Computed values

## rock-salt scandium nitride, uniaxial strain ∥ [110]: -2.4%
TPSS results
average DOS within approximately ±0.2 eV of the Fermi level: 0.022 states/eV per atom

## TaMo7 (C2/m, no. 12), pressure: 8 GPa
rev-vdW-DF2 results
average DOS within approximately ±0.2 eV of the Fermi level: 0.558 states/eV per atom